| Compound | Symmetry | Functional | Remark | Mixing enthalpy with respect to I-4m2 TiTaO4 and I-4m2 TiNbO4 [meV/atom] |
|---|---|---|---|---|
| Ti2TaNbO8 | C222 | DFT (PBE) | doubtful: the cell and its end members may not have kept one structure | -1.225 |